Simulation summary

| crystal | symmetry | method | result |
|---|---|---|---|
| CaNiCu2 | R-3m, #166 | r2SCAN | volume 15.1 Å³/atom |
| SnIr2Te6 | C2/m, #12 | r²SCAN+rVV10 | absorption of a small sphere in water (400 to 700 nm) 11 μm²/μm³; absorption of a small sphere in water (700 to 1350 nm) 4.3 μm²/μm³ |
| Hf3Zn2Ga2 | Immm | r2SCAN | interband ε2 (0.5 eV) 47; interband ε2 (0.75 eV) 30; interband ε2 (1 eV) 19; interband ε2 (1.25 eV) 16; interband ε2 (1.5 eV) 15; interband ε2 (2 eV) 14 |
| Y2AgAl | P4/mmm | r2SCAN | resistivity times mean free path along worst axis 20.4 ×10⁻¹⁶ Ω m² |
| ScZr11 | P6/mmm, #191 | r2SCAN | width of hyperbolic range 0.00 eV; mean interband ε2 from 800 to 2500 nm 54 |
| Sr2PuRuO6 | P21/c, #14 | r²SCAN+U | site moments (Pu) 3.49 μB; site moments (Ru) -1.13 μB |
| CrPt2Au | P4/mmm, #123 | r2SCAN | field gradient Vzz (Cr) 1.18 ×10²¹ V/m²; field gradient's asymmetry (Cr) 0.00; quadrupole coupling size (Cr) 4.29 MHz; highest NQR line (Cr) 2.15 MHz |
| La3ScIr8 | R3m, #160 | r2SCAN | interband ε2 (3 eV) 13; interband ε2 (5 eV) 9.2 |
| C6H16MgO8 | P21/c | r²SCAN+rVV10 | electrons per atom (filled shells, H 1s) 0.5; band centre from the valence band top (filled shells, H 1s) -4.79 eV; electrons per atom (filled shells, C 2p) 2.7; band centre from the valence band top (filled shells, C 2p) -3.82 eV; electrons per atom (filled shells, O 2p) 4.9; band centre from the valence band top (filled shells, O 2p) -3.02 eV |
| PaFeSi | Cmcm, #63 | r2SCAN | volume 17.2 Å³/atom |
| C6H6N4S4 | C2/c | r²SCAN+rVV10 | gap slope with pressure -68.5 meV/GPa; calculated gap slope with log volume 0.83 eV; calculated least direct gap slope with log volume 0.71 eV; hydrostatic bulk modulus 12.1 GPa |
| Nb2S9 | P-1, #2 | r²SCAN+rVV10 | shear modulus 11.5 GPa; Young's modulus 29.3 GPa; Poisson ratio 0.27; density 3.20 g/cm³; hydrostatic bulk modulus 17.1 GPa; universal anisotropy index 4.1 |
| Ca4AuIn3 | P4/mmm, #123 | r2SCAN | unscreened plasma energy of free electrons 5.65 eV; least unscreened plasma energy over polarisations 5.09 eV; lowest plasmon 10.80 eV; plasmonic quality −ε1/ε2 at 633 nm 0.98; sunlight absorbed by an opaque piece 30 %; daylight through a 10 nm film 42 % |
| Sr3CaLa2Te6 | C2/m | r²SCAN+rVV10 | energy of formation -1.92 eV/atom |
| KNaCo2Cl6 | C2/c, #15 | r²SCAN+U+rVV10 | nearest neighbours (Co–Cl) 2.23 Å; nearest neighbours (Na–Cl) 2.71 Å; nearest neighbours (K–Cl) 3.03 Å |
| SrAlSn3 | I4mm, #107 | r2SCAN | states at the Fermi level 0.32 per eV per atom |